DFT results

Na3Au2I (P4/mmm, No. 123) / r2SCAN meta-GGA / calculated energy gap: 0.00 eV